Computed values

CuAl2Se4 [I-42m]
functional: r2SCAN+D4
DOS within ~0.4 eV of EF: 0.511 states/eV per atom

silicon carbide (0 1 0) [Cm], d_slab = 5.9 Å
functional: DFT-PBEsol
surface energy σ: 1.00 J m-2
observed: SiC (hexagonal, P63mc): mean surface energy 3 J/m²

Ni2HfGe2 [I4/mmm], neutral Ge-on-Ni antisite, 25-atom cell, from the pure elements
functional: AM05
remark: doubtful: it includes the strain energy of another functional's geometry
ΔEf: 2.06 eV

BaIrO4 [C2/c]
functional: DFT (r2SCAN)
maximum atom-resolved spin moment: 0.487 Bohr magnetons

Ta4N5 [I4/m], (100) surface, 13.6 Å film
functional: hybrid DFT (HSE06)
work function φ: 2.77 eV

TaRhP [Pnma], As substituting for P (As_P), sublattice concentration 1/8
functional: MACE-MPA-0 (machine-learned potential)
energy of substitution: 1.03 eV

FrPbCO3F (11-20) [P-6m2], d_slab = 8.1 Å
functional: DFT (r2SCAN)
remark: doubtful: the cells may differ in a second way, such as a distortion that only some of them made, so their differences needn't come from the stated change
surface energy σ: 0.26 J m-2

ordered In0.75Al0.25N [Pmn2_1]
functional: DD-r2SCANH
calculated largest gap near EF: 1.596 eV
calculated highest occupied to lowest unoccupied eigenvalue gap: 1.596 eV

ScPdIn2 [C2/m], Pb substituting for In (Pb_In) (12-fold site), sublattice concentration 1/16
functional: DFT-PBEsol
energy of substitution: 0.27 eV

MoSSe [Pnnm], freestanding sheet, 2-layer stack
functional: r2SCAN+rVV10
calculated minimum direct band gap: 1.716 eV

In4NPAs2 [P-42m], Si substituting for As, 1 in 8
functional: DFT-PBEsol
DOS within ~0.4 eV of EF: 0.218 states/eV per atom

ZrRu2Sn [Fm-3m], Si substituting for Sn (Si_Sn), sublattice concentration 1/8
functional: hybrid DFT (HSE06)
DOS within ~0.4 eV of EF: 0.053 states/eV per atom